| compound | space group | system | functional | remark | result |
|---|---|---|---|---|---|
| Na2BeB2O5 | C2/c, No. 15 | Na-site vanadium | r2SCAN with HSE06 band edges | - | zero-phonon transition energy for electron capture by the q = +2 defect 4.22 eV |
| MgCdTe2 | I-42d, No. 122 | Cd self-interstitial (Cd(i)) | r2SCAN+rVV10 with HSE06 band edges | further charges may be stable | zero-phonon line for hole capture in charge state 0 1.59 eV; relaxation energy E_rel (hole capture, initial charge 0) 0.27 eV; average phonon energy ⟨ħω⟩ for hole trapping at a defect of charge 0 20 meV; emission maximum assuming radiative hole capture by a center of charge 0 1.32 eV; full width at half maximum of the emission band at 300 K for hole capture at charge 0 0.29 eV |
| Mg2PN3 | Cmc21, No. 36 | Mg-site Sc (ScMg) | r2SCAN with HSE06 band edges | - | zero-phonon line for hole capture in charge state 0 4.00 eV; relaxation energy E_rel (hole capture, initial charge 0) 0.83 eV; average phonon energy ⟨ħω⟩ for hole trapping at a defect of charge 0 80 meV; emission maximum assuming radiative hole capture by a center of charge 0 3.17 eV |
| černýite (Cu2CdSnS4) | - | Sn-site Sb (SbSn) | HSE06 hybrid DFT | - | zero-phonon line for hole capture in charge state 0 0.79 eV; relaxation energy E_rel (hole capture, initial charge 0) 0.36 eV; average phonon energy ⟨ħω⟩ for hole trapping at a defect of charge 0 32 meV; lower limit on the Huang–Rhys factor for hole capture by a center of charge 0 11.4; classical NMP hole-capture barrier (initial charge state 0) 0.12 eV; emission maximum assuming radiative hole capture by a center of charge 0 0.42 eV |
| Cu6NbVTe8 | P-42m | Te vacancy, site 4n at 0.25 0.25 0.37 | r2SCAN+rVV10 with HSE06 band edges | further charges may be stable | zero-phonon transition energy for electron capture by the q = +1 defect 0.90 eV; Franck–Condon shift for electron capture at charge +1 0.05 eV; emission peak energy for radiative electron capture in charge state +1 0.84 eV; emission FWHM at 300 K for electron capture in charge state +1 0.12 eV |
| Cd2AsCl2 | P21/c, No. 14 | Cl-site vacancy (VCl), 4e site (0.42, 0.2, 0.92) | r2SCAN+rVV10 with HSE06 band edges | - | zero-phonon line for hole capture in charge state -3 1.48 eV; relaxation energy E_rel (hole capture, initial charge -3) 0.50 eV; average phonon energy ⟨ħω⟩ for hole trapping at a defect of charge -3 15 meV; lower limit on the Huang–Rhys factor for hole capture by a center of charge -3 32.7; classical NMP hole-capture barrier (initial charge state -3) 0.48 eV; emission maximum assuming radiative hole capture by a center of charge -3 0.98 eV |
| zinc-blende InP | F-43m | Sn on P's site | HSE06 hybrid DFT | - | zero-phonon transition energy for electron capture by the q = 0 defect 0.80 eV; Franck–Condon shift for electron capture at charge 0 0.23 eV; average phonon energy for electron capture in charge state 0 25 meV; emission peak energy for radiative electron capture in charge state 0 0.58 eV; emission FWHM at 300 K for electron capture in charge state 0 0.27 eV |
| parawollastonite (CaSiO3) | P21/c, No. 14 | O self-interstitial (O(i)) | r2SCAN with HSE06 band edges | - | zero-phonon line for hole capture in charge state -2 3.53 eV |
| ilmenite-type MgGeO3 | R-3, No. 148 | O self-interstitial (O(i)) | r2SCAN with HSE06 band edges | further charges may be stable | zero-phonon transition energy for electron capture by the q = +1 defect 4.20 eV; Franck–Condon shift for electron capture at charge +1 1.24 eV; average phonon energy for electron capture in charge state +1 86 meV; lower bound on the HR factor for electron capture at charge +1 14.4; classical activation energy for non-radiative electron capture by a centre of charge +1 1.77 eV; emission peak energy for radiative electron capture in charge state +1 2.96 eV |
| zinc-blende CdS | F-43m | interstitial Ti | DD-RSH-CAM | - | zero-phonon transition energy for electron capture by the q = +3 defect 1.34 eV; Franck–Condon shift for electron capture at charge +3 0.56 eV; average phonon energy for electron capture in charge state +3 36 meV; emission peak energy for radiative electron capture in charge state +3 0.78 eV; emission FWHM at 300 K for electron capture in charge state +3 0.43 eV |
| Gd2S3-type Y2O3 | Pnma | Mn on Y's site, site 4c at 0.26 0.25 0.95 | r2SCAN with HSE06 band edges | further charges may be stable | zero-phonon transition energy for electron capture by the q = +1 defect 2.31 eV |
| Zn4BeS5 | I-4m2, No. 119 | Zn self-interstitial (Zn(i)) | r2SCAN with HSE06 band edges | further charges may be stable | zero-phonon line for hole capture in charge state 0 2.52 eV; relaxation energy E_rel (hole capture, initial charge 0) 1.02 eV; average phonon energy ⟨ħω⟩ for hole trapping at a defect of charge 0 35 meV; classical NMP hole-capture barrier (initial charge state 0) 0.55 eV; emission maximum assuming radiative hole capture by a center of charge 0 1.50 eV; full width at half maximum of the emission band at 300 K for hole capture at charge 0 0.58 eV |
| tetragonal scheelite BiVO4 | - | vanadium-on-Bi antisite | r2SCAN with HSE06 band edges | - | zero-phonon line for hole capture in charge state 0 1.68 eV |
| BaAlNbO5 | C2/c | W on Nb's site | r2SCAN with HSE06 band edges | - | zero-phonon line for hole capture in charge state 0 3.75 eV; relaxation energy E_rel (hole capture, initial charge 0) 0.82 eV; average phonon energy ⟨ħω⟩ for hole trapping at a defect of charge 0 93 meV; emission maximum assuming radiative hole capture by a center of charge 0 2.93 eV; full width at half maximum of the emission band at 300 K for hole capture at charge 0 0.67 eV |
| Te2SO7 | Pmn21, No. 31 | Te-site vanadium | r2SCAN+rVV10 with HSE06 band edges | further charges may be stable | zero-phonon line for hole capture in charge state -1 2.49 eV; relaxation energy E_rel (hole capture, initial charge -1) 1.04 eV; average phonon energy ⟨ħω⟩ for hole trapping at a defect of charge -1 76 meV; emission maximum assuming radiative hole capture by a center of charge -1 1.44 eV; full width at half maximum of the emission band at 300 K for hole capture at charge -1 0.70 eV |
| Ge(TeO3)2 | P21/c, No. 14 | Ge self-interstitial (Ge(i)) | r2SCAN with HSE06 band edges | further charges may be stable | zero-phonon transition energy for electron capture by the q = +2 defect 2.70 eV; Franck–Condon shift for electron capture at charge +2 1.39 eV; emission peak energy for radiative electron capture in charge state +2 1.31 eV; emission FWHM at 300 K for electron capture in charge state +2 0.65 eV |
| ScVTe2O8 | P21/c, No. 14 | vanadium-on-Te antisite, 4e site (0.35, 0.74, 0.28) | r2SCAN+rVV10 with HSE06 band edges | - | zero-phonon line for hole capture in charge state 0 2.06 eV; relaxation energy E_rel (hole capture, initial charge 0) 0.95 eV; average phonon energy ⟨ħω⟩ for hole trapping at a defect of charge 0 70 meV; classical NMP hole-capture barrier (initial charge state 0) 0.32 eV; emission maximum assuming radiative hole capture by a center of charge 0 1.11 eV; full width at half maximum of the emission band at 300 K for hole capture at charge 0 0.65 eV |
| PtF4 | Fdd2, No. 43 | F-site S (SF), site 16b, x/a = 0.12, y/b = 0.09, z/c = 0.26 | r2SCAN with HSE06 band edges | - | zero-phonon line for hole capture in charge state -1 3.06 eV; relaxation energy E_rel (hole capture, initial charge -1) 0.73 eV; average phonon energy ⟨ħω⟩ for hole trapping at a defect of charge -1 38 meV; emission maximum assuming radiative hole capture by a center of charge -1 2.33 eV; full width at half maximum of the emission band at 300 K for hole capture at charge -1 0.49 eV |
| GaAlSb2 | P-4m2 | Sb on Al's site | HSE06 hybrid DFT | further charges may be stable | zero-phonon transition energy for electron capture by the q = +2 defect 0.58 eV; Franck–Condon shift for electron capture at charge +2 0.12 eV; average phonon energy for electron capture in charge state +2 22 meV; emission peak energy for radiative electron capture in charge state +2 0.46 eV; emission FWHM at 300 K for electron capture in charge state +2 0.19 eV |
| Ba2SrSeO6 | Fm-3m | interstitial Sr | r2SCAN with HSE06 band edges | further charges may be stable | zero-phonon transition energy for electron capture by the q = +1 defect 2.36 eV |
| BaLa2O4 | Fd-3m, No. 227 | O-site N (NO) | r2SCAN with HSE06 band edges | - | zero-phonon transition energy for electron capture by the q = 0 defect 2.63 eV |
| K4B10O15(OH)4 | C2/c | H vacancy, site 8f at 0.17 0.09 0.85 | r2SCAN with HSE06 band edges | - | zero-phonon transition energy for electron capture by the q = 0 defect 4.99 eV |
| Bi4V2O11 | P-1 | V on Bi's site, site 2i at 0.26 0.09 0.35 | r2SCAN with HSE06 band edges | further charges may be stable | zero-phonon line for hole capture in charge state +1 2.43 eV; relaxation energy E_rel (hole capture, initial charge +1) 0.79 eV; average phonon energy ⟨ħω⟩ for hole trapping at a defect of charge +1 61 meV; lower limit on the Huang–Rhys factor for hole capture by a center of charge +1 12.9; classical NMP hole-capture barrier (initial charge state +1) 0.84 eV; emission maximum assuming radiative hole capture by a center of charge +1 1.63 eV |
| Li4SeO5 | C2/c | interstitial O | r2SCAN with HSE06 band edges | further charges may be stable | zero-phonon line for hole capture in charge state -2 2.95 eV |